PBE0-D3(BJ)//ωB97X-D3(BJ) predicts that the gas-phase dissociative electron attachment e⁻ + IrCp(CNMe) → Ir(CNMe)⁻ + Cp (CNMe: methyl isocyanide) (remark: not checked against measurements; a ground state's spin is unsure) has a thermochemical threshold E$_{th}$(0 K) of 2.35 eV.
r2SCAN+rVV10 predicts that a single Mo adatom on Ta(110) with Sn in a quarter of its top layer (remark: the added element's arrangement is assumed) has a nearest-neighbour distance to Ta at the saddle point for the most facile hop of 2.43 Å, a h$_{TS}$ of the easiest hop (zero at the clean surface's outermost atom) of 1.71 Å, a Bader charge in the transition state (TS) of the easiest hop of -0.08 e and a magnitude of the Hirshfeld atomic spin population N↑ − N↓ of the adatom at the easiest hop's saddle point of 3.01 μ_B.
transition-state theory on rev-vdW-DF2//r2SCAN+rVV10 gives (cyclopentadienyl)tris(dimethylamido)hafnium adsorbed on a full inhibitor layer of butyl(dimethylamino)dimethylsilane (bound by SiMe2(nBu)(NMe2) → SiC8H20N* + ½ H2; 2.0 per nm²), less one molecule per cell, on bare W(110) (1.48 nm² cell, gas at 10 Pa) (remark: not checked against measurements; it binds more strongly between the inhibitors; rates may be too high at low temperature; with estimated vibrations) a log10 of the equilibrium fractional coverage by the intact molecule at 250 °C, ignoring reactions of -8.3.
RPBE//rev-vdW-DF2 gives SiH$_{2}$Cl$_{2}$* dissociation to SiH$_{2}$Cl* + Cl* at the (321) surface of molybdenum (remark: it probably has a faster way to split; the saddle is mainly another motion than the bond's breaking; further bonds break past the saddle) a forward activation barrier from the adsorbed reactant of 0.18 eV and an E$_{TS}$ relative to the gas-phase reactant of 0.24 eV.
r2SCAN gives Si$_{3}$Ge (space group P-4m2) in which Sn replaces 1.56% of the Ge atoms (1.9×10²⁰ cm⁻³) (neutral dopants arranged periodically in an ordered alloy, cell fixed to the undoped r2SCAN cell) (remark: not checked against measurements) an average linear lattice strain if the cell were allowed to relax of 0.062 %, a (c − c₀)/c₀ expected on cell optimisation of 0.065 %, a basal-plane strain upon cell relaxation of 0.061 %, a linear lattice strain per unit dopant concentration of 3.30 Å³ and a theoretical strain-induced band-gap shift (dopant lattice strain only) of 0.004 eV.
scalar-relativistic LDA gives an isolated Ca⁰–Sc⁰ atom pair (lowest-energy state found, with respect to the isolated atoms) (remark: not checked against measurements) a pair interaction energy at an interatomic distance of 0.2 Å of 8102.8 eV, a pair interaction energy at an interatomic distance of 0.25 Å of 5168.1 eV, a pair interaction energy at an interatomic distance of 0.3 Å of 3399.9 eV, a pair interaction energy at an interatomic distance of 0.35 Å of 2327.5 eV, a pair interaction energy at an interatomic distance of 0.4 Å of 1641.8 eV and a pair interaction energy at an interatomic distance of 0.45 Å of 1189.2 eV.
optB88-vdW//rev-vdW-DF2 predicts that the reaction AlCpI* → Al(Cp)* + I* on Al-terminated γ-TiAl(110) (remark: the same calculation in rev-vdW-DF2 missed its lab check; the top lies below the separated reactants or products) has a forward activation barrier from the adsorbed reactant of 0.07 eV.
PBEsol on HSE06 geometries gives an Ag interstitial in α-quartz silica (P3$_{2}$21) (charge +2, spin 1/2, about C2 symmetry, nucleus: Si with 4 O at 1.57 to 1.69 Å, 2.88 Å from the atom with the most spin, mean of 2 alike) a net unpaired spin inside the atomic Voronoi polyhedron of -0.002 electrons.
r2SCAN predicts that Pt on the Ga site in gallium nitride (global-minimum configuration found for each charge state) (remark: not checked against measurements) has a V$_{rel}$ (q = +1, E$_{F}$ = VBM) of 5.8 Å³, a relaxation volume for q = +1, E$_{F}$ at the CBM of 11.6 Å³, a formation energy shift per percent of tensile biaxial (001) strain, q = +1, at E$_{F}$ = E$_{V}$ of -188 meV/%, a rate of change of the formation energy with uniaxial-stress tensile strain along [100], q = +1, Fermi energy at the valence band edge, lowest value over orientations of -86 meV/% and a maximum strain derivative of the defect formation energy over orientations, uniaxial tension along [100], charge state +1, Fermi level at the VBM of -52 meV/%.
PBEsol ΔSCF on r2SCAN+rVV10 geometries predicts that a surface Hf atom (bonded to 6 O, and to O of the adsorbate; 3.2 Å below the adsorbate-free surface's top heavy atom) beside reacted HCOOH (split into CHO2 (on Hf) and H (on O)) on amorphous HfO2 with 6.7 OH per nm² (coverage 0.84 per nm²) (remark: its lab check passed, but had no case like this; one small patch, and a learned potential made the glass; other products may be lower; less sure for a transition metal in a compound) has a hafnium 4f7/2 core-electron binding energy shift (ΔCEBE) from the same level in the substrate of 0.19 eV.
ωB97M-V//ωB97X-D3(BJ) gives the gas-phase dissociative electron attachment e⁻ + InEt(hmds) → In(hmds) + C2H5⁻ (hmds: bis(trimethylsilyl)amido) (remark: not checked against measurements) a thermochemical threshold E$_{th}$(0 K) of 0.80 eV.
ωB97M-V//r2SCAN+rVV10 gives MeNH2 adsorbed on fluorinated α-Al2O3(0001), with 15.3 bridging F per nm² (coverage 0.73 per nm², intact) (remark: not checked against measurements) an adsorption energy (negative if bound) of -0.30 eV.
HSE06 gives W on the As site in alpha-arsenic telluride (C2/m) (at the 4i position with 6 Te nearest neighbours at 2.87 Å on average) (remark: this charge state isn't settled) a r$_{min}$(W–Te), charge state q = +3 of 2.51 Å, a displacement of W from the lattice site in charge state +3 of 0.01 Å, a r$_{min}$(W–Te), charge state q = +2 of 2.66 Å, a displacement of W from the lattice site in charge state +2 of 0.14 Å, a r$_{min}$(W–Te), charge state q = +1 of 2.73 Å and a displacement of W from the lattice site in charge state +1 of 0.17 Å.
r2SCAN-D4//ωB97X-D3(BJ) predicts that the gas-phase dissociative ionization e⁻ + TeH(NEtMe) → Te(NEtMe) + H⁺ + 2 e⁻ (remark: not checked against measurements) has a thermochemical threshold E$_{th}$(0 K) of 16.01 eV.
HSE06 predicts that a carbon divacancy (V$_{\mathrm{C}}$–V$_{\mathrm{C}}$) in 4H-silicon carbide (4H polytype, charge +1, spin 1/2, on the hexagonal site of C and the quasi-cubic site of C, about Cs symmetry, nucleus: C with 4 Si at 1.88 to 1.89 Å, 4.69 Å from the atom with the most spin, mean of 2 alike) has an isotropic HFCC for ¹³C of 6.40 MHz, an axial component b of the carbon-13 hyperfine tensor (A∥ = a + 2b) of 1.15 MHz, a net unpaired spin inside the atomic Voronoi polyhedron of 0.011 electrons, a l = 0 projected spin population in the atom's PAW sphere of 0.001 electrons and an atomic p spin population ρ$_{p}$ (PAW sphere) of 0.006 electrons.
ωB97M-V/SMD//B3LYP-D4 predicts that the intermediate in the aqueous cleavage of the Si-Ge bond of SiH(GeH3)(SiH3)-GeH3 (a cluster model of SiGe) by OH⁻ (3 further explicit waters, etchant at 1 mol/L, direct path with no adduct; at this point: with the bond broken and a new group on the center) has an IAO-derived charge of the silicon center of 0.69 e, an IAO charge on the leaving Ge of -0.37 e and a Wiberg bond index (WBI) for the new Si-O bond of 0.73.